Within r2SCAN, MgZnIn2N2S2 in Pca21 is found to have a shear modulus of 39 GPa and a Young's modulus of 104 GPa.

Within HSE06 with spin–orbit coupling, the InxGa1−xAs (x = 0.5)/In0.25Al0.3125Ga0.4375As heterojunction, pseudomorphic on In0.375Ga0.625As(001) is found to have an electron barrier from the first layer into the second of 0.398 eV, a hole barrier from the first layer into the second of 0.162 eV, a calculated first layer's gap of 0.708 eV and a calculated second layer's gap of 1.27 eV.

face-centered cubic Au(111) deposited on cubic Cs2TeCl6(111), fit 2 was studied in r²SCAN+rVV10, where its shortest distance across equals 3.19 Å and its interface dipole equals 0.889 eV.

fcc Cu(100) deposited on C49 ZrSi2(010) was studied in r²SCAN+rVV10, where its work of separation equals 4.25 J/m², its shortest distance across equals 2.37 Å and its contact potential equals 0.420 eV.

hexagonal YCu5(10-10) deposited on B1 MgO(100) was studied in r²SCAN+rVV10 (remark: this method failed a lab check: work of separation), where its work of separation equals 0.794 J/m².

Within r²SCAN+rVV10 with HSE06 band edges, the K2NiF4-type Sr2TiO4(001)–Au(001) interface is found to have an electron barrier of 1.66 eV.

Within r²SCAN+rVV10 with HSE06 band edges, rhombohedral Sb2Te3(0001) with a rhombohedral NaBiO3(0001) overlayer is found to have a valence offset (film less substrate) of -2.73 eV and a conduction offset (film less substrate) of -0.308 eV.

Within r²SCAN+rVV10, rhombohedral NaLuS2(0001) deposited on rhombohedral KLuS2(0001) is found to have a work of separation of 1.34 J/m², a shortest distance across of 2.98 Å and an interface dipole of 1.54 eV.